* tetragonal LaCrO₂S [P4/mmm]: PBEsol (remark: not the ground state) net moment 0.6 μB/atom
* La$_4$AgNiO$_8$ [Cmmm, no. 65]: PBE+U net moment 0.1 μB/atom
* CrFeBr$_6$, two-dimensional (2D) nanosheet, biaxially strained in plane by +0.8%: PBEsol (remark: not the ground state) net moment 1.0 μB/atom
* VSeTe, two-dimensional (2D) nanosheet, biaxially strained in plane by -1%: PBE net moment 0.3 μB/atom
* VRuNb$_2$O$_8$ [Immm, no. 71], +2% biaxial strain parallel to (001), zero out-of-plane strain: PBEsol (remark: doubtful) net moment 0.0 μB/atom
* Co$_3$Cu [P4/mmm, no. 123]: PBEsol net moment 1.2 μB/atom
* MnS [Cmc2$_1$, no. 36], -1% uniaxial deformation along [001]: vdW-DF-cx net moment 0.0 μB/atom
* Sr$_4$V$_6$WO$_{16}$ [I$\bar{4}$3m, no. 217]: r²SCAN net moment 0.4 μB/atom